the gas-phase reaction Zr(vinyl)(NMe2)3 → Zr(NMe2)3 + vinyl was studied in PBE0-D3(BJ), where its reactant Zr-C distance to the leaving group equals 2.258 Å, its total WMBO to the leaving ligand equals 0.75, its relaxed stretching force constant of the bond being broken equals 172 N/m, its total Bader charge of the departing ligand in the reactant complex equals -0.63 e and its D$_e$ to unrelaxed fragments equals 384 kJ/mol.
the gas-phase reaction Zr(tBu)Cl3 → ZrCl3 + tBu was studied in PBE0-D3(BJ), where its reactant Zr-C distance to the leaving group equals 2.179 Å, its total WMBO to the leaving ligand equals 0.84, its relaxed stretching force constant of the bond being broken equals 193 N/m, its total Bader charge of the departing ligand in the reactant complex equals -0.38 e and its D$_e$ to unrelaxed fragments equals 293 kJ/mol.